Computed values

Compound & Space group & Case & Theory & Remark & Substitution energy [eV] \\
\hline
cubic V6RhCo & Pm-3 & cobalt-site iridium (Ir_Co), 1 out of 4 & DFT (r2SCAN) & - & -1.61 \\
RbCuO2 & C2/c & K substituting for Rb, 1 in 8 & SevenNet-l3i5 (machine-learned potential) & - & -0.05 \\
tetragonal Cd2Hg2SeTe3 & P-4m2 & mercury-site silver (Ag_Hg), 1 out of 8 & r2SCAN+D3(BJ)-ATM & doubtful: it includes the strain energy of another functional's geometry & 0.56 \\
monoclinic Sr2LaInTe4 & P2/m & tellurium-site antimony (Sb_Te) (next to 2 In, 1 La and 3 Sr), 1 out of 16 & SG4 & doubtful: it includes the strain energy of another functional's geometry & 1.43 \\
α-SrSiO3 & - & strontium-site potassium (K_Sr) (site 2 of 2), 1 out of 6 & optB88-vdW & doubtful: it includes the strain energy of another functional's geometry & 5.31 \\
orthorhombic BaCu3InS4 & Ama2 & indium-site germanium (Ge_In), 1 out of 4 & r2SCAN+SOC & doubtful: it includes the strain energy of another functional's geometry & 1.78 \\
rhombohedral CaHf4S8 & R-3m & hafnium-site molybdenum (Mo_Hf) (site 1 of 2), 1 out of 8 & DFT (r2SCAN) & doubtful & 2.86 \\
monoclinic Ti3CN2 & P2_1/m & carbon-site chlorine (Cl_C), 1 out of 4 & DFT-PBEsol & - & 1.80 \\
thortveitite-type In2Ge2O7 & - & indium-site silver (Ag_In), 1 out of 6 & PET-OMAD-S (machine-learned potential) & - & 5.31 \\
Nb2FePtSn2 & Fdd2 & Tl substituting for Sn, 1 in 8 & optB88-vdW & doubtful: it includes the strain energy of another functional's geometry & 1.75 \\
cubic Nb15Rh & Pm-3m & niobium-site scandium (Sc_Nb) (site 4 of 4), 1 out of 30 & hybrid DFT (HSE06) & doubtful: it includes the strain energy of another functional's geometry & 0.71 \\
cubic HInO2 & P2_13 & indium-site thallium (Tl_In), 1 out of 8 & DFT (r2SCAN) & - & 2.73 \\
Ga4AlAs2Sb3 & Cm & Si substituting for Sb (site 3 of 3), 1 in 9 & DFT (r2SCAN) & - & 0.94 \\
zinc-blende InSb & F-43m & indium-site palladium (Pd_In), 1 out of 16 & MACE-MPA-0 (machine-learned potential) & - & 0.04 \\
orthorhombic In3GaP3As & Amm2 & gallium-site zinc (Zn_Ga), 1 out of 4 & DFT (r2SCAN) & - & 0.90 \\
monoclinic ThBrCl & P2_1/m & bromine-site selenium (Se_Br), 1 out of 8 & rMS-RPBEl & doubtful: it includes the strain energy of another functional's geometry & 0.30 \\